Computed values

1. Be2GeSiN4 in Pmc21: HSE06 hybrid DFT atomic volume 8.7 Å³/atom
2. Tb2GeSiH2 in Amm2: DFT (PBEsol) atomic volume 14.8 Å³/atom
3. lanthanum silver gold oxide La2AgAuO6 in No. 12: r2SCAN meta-GGA atomic volume 15.2 Å³/atom
4. As3Te2 in R-3m: optB86b-vdW atomic volume 24.5 Å³/atom